Computed values

formula; space group; functional; result
Rb₂UI₄Cl₂; C2/m; hybrid DFT (HSE06); computed direct gap Eg^dir 2.46 eV
RbSrNpCl₆; P3̄1c; hybrid DFT (HSE06); computed direct gap Eg^dir 3.88 eV
LaAu₂(SO₄)₄; C2/m; hybrid DFT (HSE06); "computed direct gap Eg^dir 2.12 eV; computed band gap including spin-orbit coupling 2.00 eV"
MgFeSnF₆; C2; hybrid DFT (HSE06); "computed direct gap Eg^dir 3.87 eV; computed band gap including spin-orbit coupling 3.71 eV"
layered LiCrO2; R-3m; hybrid DFT (HSE06); computed direct gap Eg^dir 5.00 eV
RbK2TlI4; P2/m; r2SCAN+rVV10; "computed direct gap Eg^dir 3.90 eV; computed band gap including spin-orbit coupling 3.45 eV"
SrCaTeSe; R3m; hybrid DFT (HSE06); "computed direct gap Eg^dir 3.26 eV; computed band gap including spin-orbit coupling 2.14 eV; computed lowest direct bandgap including spin-orbit interaction 3.13 eV"
PH4Cl; P4/nmm; hybrid DFT (HSE06); "computed direct gap Eg^dir 5.80 eV; computed band gap including spin-orbit coupling 5.78 eV"
Cs₂NbF₆; Cmcm; DFT (r2SCAN); computed direct gap Eg^dir 0.83 eV
A-site-ordered spinel LiInCr₄S₈; -; hybrid DFT (HSE06); computed direct gap Eg^dir 1.84 eV
Bi₄ZnO₉; P2/c; hybrid DFT (HSE06); "computed direct gap Eg^dir 2.38 eV; computed band gap including spin-orbit coupling 2.36 eV; computed lowest direct bandgap including spin-orbit interaction 2.36 eV"
CH2N6O2; P-1; hybrid DFT (HSE06); "computed direct gap Eg^dir 4.70 eV; computed band gap including spin-orbit coupling 4.65 eV"
Ba3CaPa2N6; C2/m; hybrid DFT (HSE06); "computed direct gap Eg^dir 0.99 eV; computed band gap including spin-orbit coupling 0.82 eV; computed lowest direct bandgap including spin-orbit interaction 0.82 eV"
ScAsS₃; Pnma; GW (G₀W₀@r2SCAN); "computed direct gap Eg^dir 1.85 eV; quasiparticle renormalization factor Z at the VBM 0.75; quasiparticle residue at the bottom of the conduction band 0.77; computed band gap including spin-orbit coupling 1.79 eV; computed lowest direct bandgap including spin-orbit interaction 1.84 eV"
CrSn₂O₅; P1̄; hybrid DFT (HSE06); computed direct gap Eg^dir 0.26 eV
KZn₄P₃; R3̄m; hybrid DFT (HSE06); "computed direct gap Eg^dir 1.42 eV; computed band gap including spin-orbit coupling 1.19 eV"
CaMnB2O5; P21/c; hybrid DFT (HSE06); computed direct gap Eg^dir 4.94 eV
Li2NiNpO6; P1; hybrid DFT (HSE06); "computed direct gap Eg^dir 1.70 eV; computed band gap including spin-orbit coupling 1.64 eV"
Y₂UPuO₈; Pmmm; hybrid DFT (HSE06); computed direct gap Eg^dir 2.66 eV
LiBaLaS₃; Pnma; r2SCAN+rVV10; computed direct gap Eg^dir 2.16 eV
CH5Br3SZn; P1; r2SCAN+rVV10; computed direct gap Eg^dir 3.97 eV
AgHg₂BSe₄; I4̄; hybrid DFT (HSE06); "computed direct gap Eg^dir 0.67 eV; computed band gap including spin-orbit coupling 0.57 eV; computed lowest direct bandgap including spin-orbit interaction 0.57 eV"
CaAg(SeO4)2; C2/m; hybrid DFT (HSE06); computed direct gap Eg^dir 2.11 eV
BaLuCuTe₂Se; Cmcm; hybrid DFT (HSE06); "computed direct gap Eg^dir 1.75 eV; computed band gap including spin-orbit coupling 1.05 eV; computed lowest direct bandgap including spin-orbit interaction 1.56 eV"